DFT results

Within rev-vdW-DF2, CCHCHCHC(C)CHC* → CCHC(C)CHCHCC* + H* on Ru(0001) (remark: this method missed its lab check) is found to have an activation barrier relative to the adsorbed reactant of 1.38 eV.
Within optB88-vdW//rev-vdW-DF2, CH3CC* → CH2CC* + H* on Mo(110) (remark: the same calculation in rev-vdW-DF2 missed its lab check) is found to have an activation barrier relative to the adsorbed reactant of 0.78 eV.
Within RPBE//rev-vdW-DF2, IrO(CHD)(ad) → IrO(ad) + CHD(ad) on iridium (211) (chd: 1,3-cyclohexadiene) (remark: DFT didn't follow the whole path) is found to have an activation barrier relative to the adsorbed reactant of 0.09 eV.
Within rev-vdW-DF2, the reaction RhO(hfac)* → RhO* + hfac* on Rh(211) (hfac: hexafluoroacetylacetonate) (remark: this method missed its lab check; the barrier may be too low, as DFT didn't follow the whole path; the saddle is mainly another motion than the bond's breaking) is found to have an activation barrier relative to the adsorbed reactant of 0.66 eV.